Simulation summary

With r2SCAN+rVV10, we obtain for Li3YBi2 (space group Pmn21) an atomic volume of 24 Å³/atom.

With r2SCAN, we obtain for rhombohedral CdNaF3 (space group R3c, No. 161) a mass density of 4.50 g/cm^3, a formation energy with respect to competing phases of 20 meV per atom and a cohesive energy (E_coh) of 3.61 eV atom⁻¹.

Calculations on MgIn2Se4 (space group R-3m) with HSE06+D3 yield a calculated band gap of 1.4 eV.

Calculations on Li5I2Br3 (space group I4/mmm) with r2SCAN (remark: without LO-TO splitting) yield a highest optical phonon frequency at Γ of 314 1/cm.

Calculations on cubic Y2Ca2Sb3 (space group I2_13, No. 199) with a learned potential, Reuss's bound at 300 K, on a structure that the potential relaxed and DFT didn't yield a MLIP-predicted bulk modulus (Reuss average) at 300 K of 56.4 GPa.

With vdW-DF-cx, we obtain for Bi2SnTe4 (space group R-3m) a net magnetic moment μ of 0.0 μB/atom.

With r2SCAN, we obtain for tetragonal RuWTa2 (space group P4/mmm, No. 123) a net magnetic moment μ of 0.0 μB/atom.

With r2SCAN+rVV10, we obtain for triclinic NbO2Br2 (space group P-1, No. 2) an enthalpy of formation of -1.9 eV atom⁻¹.

With isotropic Eliashberg theory in PBEsol, we obtain for orthorhombic GaLaSb2 (space group C222_1, No. 20) a superconducting T_c within the isotropic approximation to Eliashberg theory of 0.0 K.

Calculations on ScTiNbO6 (space group P42nm) with r2SCAN (remark: without LO-TO splitting) yield a highest optical phonon frequency at Γ of 825 1/cm.

With r2SCAN, we obtain for rhombohedral BiCsF6 (space group R-3, No. 148) a high-frequency dielectric constant ε_∞ of 2.22, a lowest zone-center optical phonon frequency of 64 1/cm and a highest optical phonon frequency for q → 0 including the nonanalytic term of 575 1/cm.

With HSE06, we obtain for tetragonal Sn2ZnIr2Ti2 (space group I-42d, No. 122) a calculated direct gap E_g^dir of 1.36 eV.

With BEEF-vdW, we obtain for ZrAl3-type Pd3In (space group I4/mmm) an atomic volume of 17 Å³/atom.

Calculations on tetragonal InCaSrN (space group P4/nmm, No. 129) with r2SCAN+rVV10 yield an atomic volume of 23 Å³/atom.

Calculations on tetragonal Pb2DyNa (space group P4/mmm, No. 123) with PBEsol, fully quasi-harmonic yield a PBEsol orientation-averaged coefficient of linear thermal expansion α at 300 K in the full quasiharmonic approximation of 21.8 10⁻⁶/K.

With r2SCAN, we obtain for hexagonal ZrHf4S3 (space group P-6m2, No. 187) an enthalpy of formation of -1.3 eV atom⁻¹.